{"formula": "Fe8MoTi3", "sg": "R3m", "case": "(01-18)-oriented surface", "xc": "DFT (r2SCAN)", "γ_surf [J/m^2]": 2.62}
{"formula": "CrMo3", "sg": "P4/nmm", "case": "(104)-oriented surface", "xc": "DFT (r2SCAN)", "γ_surf [J/m^2]": 2.83}
{"formula": "Hf3O", "sg": "R-3c", "case": "(0001)-oriented surface", "xc": "DFT (r2SCAN)", "γ_surf [J/m^2]": 2.02}
{"formula": "Sc2Te3", "sg": "R-3c", "case": "(0001) surface", "xc": "DFT (r2SCAN)", "γ_surf [J/m^2]": 0.04}
{"formula": "Al2B28Mg", "sg": "P1", "case": "(101)-oriented surface", "xc": "DFT (r2SCAN)", "remark": "may be polar", "γ_surf [J/m^2]": 2.58}
{"formula": "ReB2-type MnB2", "sg": "P63/mmc", "case": "(11-22) surface", "xc": "DFT (r2SCAN)", "γ_surf [J/m^2]": 2.42}
{"formula": "V2TcCo3Si2", "sg": "Pn-3m", "case": "(211) surface", "xc": "DFT (r2SCAN)", "γ_surf [J/m^2]": 2.66}
{"formula": "W4Tc", "sg": "P42/mmc", "case": "(103) surface", "xc": "DFT (r2SCAN)", "γ_surf [J/m^2]": 3.56}
{"formula": "BiFeMnO12Sb2Sr3", "sg": "Cc", "case": "(110)-oriented surface", "xc": "DFT (r2SCAN)", "remark": "may be polar", "γ_surf [J/m^2]": 0.82}
{"formula": "CoMn3Pd2", "sg": "P4/mmm", "case": "(102)-oriented surface", "xc": "DFT (r2SCAN)", "γ_surf [J/m^2]": 1.82}
{"formula": "BiMoNb5Sb", "sg": "Pmm2", "case": "(021)-oriented surface", "xc": "DFT (r2SCAN)", "γ_surf [J/m^2]": 2.07}
{"formula": "CrSi2", "sg": "I4/mmm", "case": "(103)-oriented surface, spin polarization neglected", "xc": "DFT-PBEsol", "γ_surf [J/m^2]": 2.57}
{"formula": "CaLuCo2C2", "sg": "P-4m2", "case": "(113) surface", "xc": "DFT (r2SCAN)", "γ_surf [J/m^2]": 1.79}
{"formula": "ClNZn2", "sg": "Pna21", "case": "(110)-oriented surface", "xc": "DFT (r2SCAN)", "γ_surf [J/m^2]": 0.71}
{"formula": "ZrNbFe2Ru2Sn2", "sg": "P-4m2", "case": "(112) surface", "xc": "r²SCAN+rVV10", "γ_surf [J/m^2]": 2.00}
{"formula": "Al2Be6O9", "sg": "P-31m", "case": "(10-10)-oriented surface", "xc": "DFT (r2SCAN)", "γ_surf [J/m^2]": 1.52}
{"formula": "BiCa2O4", "sg": "Pbam", "case": "(130)-oriented surface", "xc": "DFT (r2SCAN)", "γ_surf [J/m^2]": 0.57}
{"formula": "CuMnO4V", "sg": "Pnma", "case": "(010)-oriented surface, same facet, different termination", "xc": "r²SCAN+U+rVV10", "remark": "perhaps lowered by a distortion", "γ_surf [J/m^2]": 0.72}
{"formula": "Mn2B5", "sg": "P63/mmc", "case": "(20-21) surface, no spin", "xc": "DFT (r2SCAN)", "γ_surf [J/m^2]": 3.27}
{"formula": "Au2PdV2", "sg": "C2/m", "case": "(31-2)-oriented surface", "xc": "DFT (r2SCAN)", "γ_surf [J/m^2]": 1.77}
{"formula": "CuFeO2", "sg": "P41212", "case": "(100)-oriented surface", "xc": "r²SCAN+U", "γ_surf [J/m^2]": 0.62}
{"formula": "rock-salt SnSe", "sg": "Fm-3m", "case": "(311) surface", "xc": "r²SCAN+rVV10", "γ_surf [J/m^2]": 0.35}
{"formula": "Mn6Mo5Si8", "sg": "Pnma", "case": "(001)-oriented surface", "xc": "DFT (r2SCAN)", "γ_surf [J/m^2]": 2.09}
{"formula": "GeS2", "sg": "I-42d", "case": "(101) surface", "xc": "DFT (r2SCAN)", "γ_surf [J/m^2]": 0.55}